Calculated properties

Calculations on the reaction Ir(CH2CHCHCH2)(Cp)* → Ir(CH2CHCHCH2)* + (Cp)* on Ir(100) with r²SCAN+rVV10//rev-vdW-DF2 (remark: this method puts whole depositions too far uphill) yield a reaction energy (each species adsorbed separately) of -4.71 eV.

With RPBE//rev-vdW-DF2, we obtain for the reaction Rh(C2H4)2(acac)* → Rh(CH3C(O)CHC(CH2)O)(C2H4)2* + H* on Rh(100) (acac: acetylacetonate) (remark: this method puts whole depositions too far uphill) a reaction energy (each species adsorbed separately) of -0.35 eV.

With r²SCAN+rVV10//rev-vdW-DF2, we obtain for the reaction Me-amd* → CH3CNCH3* + CH3N* on Co/Si-terminated CoSi2(110) (Me-amd: N,N'-dimethylacetamidinate) (remark: not checked against measurements) a reaction energy (each species adsorbed separately) of -0.71 eV.

With rev-vdW-DF2//r²SCAN+rVV10, we obtain for the ligand transfer O* + SO2Cl2 → O-SO2Cl* + Cl*, which hands Cl to a top Y atom (originally bonded to 5 O) on adsorbate-free Y2O3(111) (bixbyite) (periodic surface cell, 1.94 nm² in area) (remark: not checked against measurements; the ligand ends on another atom) a reaction energy (from the separated reactants to the product, at the best site found) of -3.98 eV.

With RPBE//rev-vdW-DF2, we obtain for the reaction SiClCH3* → SiCH3* + Cl* on Si-terminated HfSi(210) (axes b < c < a) (remark: not checked against measurements) a reaction energy (each species adsorbed separately) of 0.09 eV.

With rev-vdW-DF2 on r²SCAN+rVV10 geometries, we obtain for the reaction Si-CH3 + H2S → Si-SH + CH4 of one molecule with one Si-CH3 bond in OSG (SiCOH) with one methyl group per three Si atoms (modeled as Si30C10O55H30) (for one 1.84 Å Si–C bond selected for low transition-state energy, attacked Si coordinated by 3 O and 1 C, leaving C by 3 H and 1 Si, at 109°, 111° and 112° to the breaking bond) (remark: the same calculation in r2SCAN+rVV10 missed its lab check on reaction energies; the glass is a bond-switching model) a reaction energy (from the free gas and the empty glass, with the by-product removed to the gas, negative if favourable) of -0.59 eV.

With rev-vdW-DF2, we obtain for the reaction Al(CH3CH(CH2)CH3)(Me-amd)* → Al(Me-amd)* + CH3CH(CH2)CH3* on Al/Ru-terminated RuAl(110) (Me-amd: N,N'-dimethylacetamidinate) (remark: this method puts whole depositions too far uphill) a reaction energy (each species adsorbed separately) of -0.07 eV.

With r²SCAN+rVV10//rev-vdW-DF2, we obtain for the reaction SiCl2CH3* → CH3* + SiCl2* on Si/Ti-terminated Ti5Si3(0001) (remark: not checked against measurements; run without spin, with rev-vdW-DF2's change with spin added; the program warned about an electronic state) a reaction energy (each species adsorbed separately) of -0.47 eV.